Calculated properties

GGA-PBE run on Li₄Cd₂SnGeS₈ (space group Pm) (remark: doubtful: it includes the strain energy of another functional's geometry) finished: enthalpy of mixing ΔH_mix from the Pmn21 end members Li₂CdSnS₄ and Li₂CdGeS₄ = 2.022 meV atom⁻¹